First-principles data

tetragonal HgLiNaGeSe<sub>4</sub> (I-4)
functional: r²SCAN+rVV10
mean refractive index change per unit pressure: 15.87 10⁻³ per GPa
stress-optical constant C<sub>max</sub>: 151 per TPa
maximum acousto-optic figure of merit M<sub>2</sub> for longitudinal waves: 32.65 10⁻¹⁵ s³/kg
largest Brillouin scattering figure of merit n⁷p²/ρv: 454.5 10⁻⁹ m² s/kg

cubic TiScN<sub>2</sub> (Fd-3m)
functional: r2SCAN
density: 4.87 g/cm3
energy relative to competing phases: -2 meV per atom
cohesive energy: 6.64 eV/atom
D(E<sub>F</sub>): 0.30 per eV per atom